First-principles data

| Crystal | Symmetry | Case | Method | Result |
|---|---|---|---|---|
| KLaHf2O6 | I-42m, No. 121 | neutral missing O atom (4-fold site), supercell of 40 atoms | PBEsol | calculated largest E_g near the Fermi energy 2.870 eV; calculated occupied-unoccupied gap 1.009 eV |
| Bi3SbTe6 | - | neutral missing Te atom (site 1 of 6) in a sheet, supercell of 20 atoms | PBE | vertical height h between the lowest and highest atoms 7.531 Å; avg. 1NN radial relaxation around the defect (+ outward, − inward) -0.061 Å; maximum host-atom displacement Δr_max 0.223 Å |